We ran HLE17 on NbMo₆ (space group R-3m) (biaxial ε_∥ = +1.2%, (0001) plane) and found that its density of states within about 0.2 eV of the Fermi level is 0.612 states/eV per atom.
When AgNi₃Al₄ (space group P4/mmm) is calculated with r2SCAN+rVV10, the density of states within about 0.2 eV of the Fermi level is 0.322 states/eV per atom.
When CsCd4Bi3 (space group P4/mmm) is calculated with LDA, the density of states within about 0.2 eV of the Fermi level is 0.192 states/eV per atom.
When Ta₆Mo (space group I4/mmm) is calculated with r²SCAN, the density of states within about 0.2 eV of the Fermi level is 1.138 states/eV per atom.
When Rh₄CoSi₂ (space group R-3m) is calculated with GGA-PBEsol, the density of states within about 0.2 eV of the Fermi level is 0.956 states/eV per atom, the spin polarisation near the Fermi level is -49.08 %, the shear modulus (Hill average) is 89.47 GPa, the Young's modulus (Hill average) is 237.8 GPa, the elastic constant C11 is 352.2 GPa and the elastic constant C12 is 187.8 GPa.
When HfBi (space group P6₃/mmc) is calculated with WC, the density of states within about 0.2 eV of the Fermi level is 0.527 states/eV per atom.
We ran GGA-PBEsol on Rh₅Ni (space group Cmmm) (using the Rh₅Pt cell parameters) and found that its density of states within about 0.2 eV of the Fermi level is 1.766 states/eV per atom, its spin polarisation near the Fermi level is 6.03 %, its shear modulus (Hill average) is 121.6 GPa, its Young's modulus (Hill average) is 306.2 GPa, its largest spin moment on one atom is 0.306 μB and its Poisson's ratio (Hill average) is 0.259.
We ran optB88-vdW on Hf₅W₂ (space group R-3m) (remark: doubtful: the cells may differ in a second way, such as a distortion that only some of them made, so their differences needn't come from the stated change) and found that its density of states within about 0.2 eV of the Fermi level is 1.467 states/eV per atom.
We ran HSE on ZrSeTe (space group P3m1) (biaxial ε_∥ = -1.2%, (0001) plane) and found that its density of states within about 0.2 eV of the Fermi level is 0.142 states/eV per atom.
When CuSnBi (space group R-3m) (using the NiSnBi cell parameters) is calculated with r2SCAN+D3(BJ), the density of states within about 0.2 eV of the Fermi level is 0.400 states/eV per atom.
When Ir₄Cu₃Al (space group I4/mmm) is calculated with vdW-DF2, the density of states within about 0.2 eV of the Fermi level is 1.460 states/eV per atom.
We ran GGA-PBEsol on CaFe2C2 (space group I4/mmm) (at 4 GPa) and found that its density of states within about 0.2 eV of the Fermi level is 0.558 states/eV per atom.
When TiMnTe₄ (space group C2/m) (pressurized to 4 GPa) is calculated with MS1, the density of states within about 0.2 eV of the Fermi level is 0.384 states/eV per atom, the spin polarisation near the Fermi level is 50.25 % and the largest spin moment on one atom is 3.475 μB.
When W₂Pd₃Pt₃ (space group C222) is calculated with HISS, the density of states within about 0.2 eV of the Fermi level is 0.420 states/eV per atom.
We ran GGA-PBEsol on Ag₂Zn₃Al₃ (space group R32) (remark: doubtful) and found that its density of states within about 0.2 eV of the Fermi level is 0.176 states/eV per atom.
When IrCo8 (space group I4/mmm) is calculated with GGA-PBEsol, the density of states within about 0.2 eV of the Fermi level is 1.302 states/eV per atom, the spin polarisation near the Fermi level is -46.29 %, the largest spin moment on one atom is 1.608 μB, the magnetocrystalline anisotropy per volume (positive for an easy axis) is 1.542 MJ/m³ and the orbital moment of the most magnetic element is 0.073 μB.
When Hf₂NbC₂N (space group Imm2) is calculated with MS-PBEl, the density of states within about 0.2 eV of the Fermi level is 0.278 states/eV per atom.
We ran GGA-PBEsol on Li₈Ge (space group I4/mmm) and found that its density of states within about 0.2 eV of the Fermi level is 0.334 states/eV per atom, its elastic constant C11 is 39.89 GPa, its elastic constant C12 is 6.53 GPa, its elastic constant C13 is 8.23 GPa, its elastic constant C33 is 53.55 GPa and its elastic constant C44 is 13.14 GPa.
When TiReFe4 (space group F-43m) is calculated with WC, the density of states within about 0.2 eV of the Fermi level is 1.662 states/eV per atom, the spin polarisation near the Fermi level is -5.88 % and the largest spin moment on one atom is 1.636 μB.
When TaRu₂CrN₄ (space group R3m) is calculated with GGA-PBEsol, the density of states within about 0.2 eV of the Fermi level is 0.377 states/eV per atom, the spin polarisation near the Fermi level is 58.51 % and the largest spin moment on one atom is 2.516 μB.
When Cd₄Te₃S (space group Pm-3m) is calculated with optB88-vdW, the density of states within about 0.2 eV of the Fermi level is 0.483 states/eV per atom, the shear modulus (Hill average) is 23.50 GPa, the Young's modulus (Hill average) is 61.35 GPa, the elastic constant C11 is 96.48 GPa, the elastic constant C12 is 30.42 GPa and the elastic constant C44 is 18.67 GPa.
We ran rVV10 on SnFeH (space group Pmma) and found that its density of states within about 0.2 eV of the Fermi level is 0.330 states/eV per atom, its spin polarisation near the Fermi level is 4.64 %, its largest spin moment on one atom is 1.022 μB, its magnetocrystalline anisotropy (positive for an easy axis) is 0.020 meV/atom, its magnetocrystalline anisotropy per volume (positive for an easy axis) is 0.259 MJ/m³ and its orbital moment of the most magnetic element is 0.033 μB.
We ran r²SCAN on Ta₃Co₄Ag (space group P3m1) and found that its density of states within about 0.2 eV of the Fermi level is 1.009 states/eV per atom, its spin polarisation near the Fermi level is -44.74 % and its largest spin moment on one atom is 2.016 μB.
We ran LAK on NiAu₃In (space group I4mm) and found that its density of states within about 0.2 eV of the Fermi level is 0.487 states/eV per atom.
When platinum monocarbide (PtC) (space group R-3m) is calculated with rev-vdW-DF2, the density of states within about 0.2 eV of the Fermi level is 0.405 states/eV per atom and the mean Fermi velocity is 6.948 10⁵ m/s.
We ran r²SCAN on BaPbTa₂S₆ (space group P4/mmm) (remark: doubtful) and found that its density of states within about 0.2 eV of the Fermi level is 0.299 states/eV per atom.
We ran r2SCAN-L on δ-Sb₂Te (shear strain of +3% between the [11-20] and [1-100] directions) and found that its density of states within about 0.2 eV of the Fermi level is 0.078 states/eV per atom.
We ran HSE on HfNb₂MoC₄ (space group C2/m) ([001] axis strained by +1.5%, remaining dimensions unchanged) and found that its density of states within about 0.2 eV of the Fermi level is 0.300 states/eV per atom.
We ran HSEsol on Ag2Al (space group Pmmn) (-1.5% biaxial strain in the (001) plane) and found that its density of states within about 0.2 eV of the Fermi level is 0.291 states/eV per atom.
We ran rSCAN on In2CAt2 (space group P-3m1) and found that its density of states within about 0.2 eV of the Fermi level is 0.311 states/eV per atom.
We ran mBEEF on Ta₄ZnTlC₂ (space group P-6m2) and found that its density of states within about 0.2 eV of the Fermi level is 0.372 states/eV per atom.
When Ge₂SiC (space group R-3m) (pressurized to 0.5 GPa) is calculated with rev-vdW-DF2, the density of states within about 0.2 eV of the Fermi level is 0.236 states/eV per atom.